When the (0 0 1) facet of ullmannite-type PdSSb [P213] (12.5 Å film) is calculated with r2SCAN (remark: doubtful: it includes the strain energy of another functional's geometry), the specific surface energy is 0.50 J m-2.
When BiIn [P4/nmm] is calculated with PBE, the average electron speed at the Fermi level is 6.285 10⁵ m/s.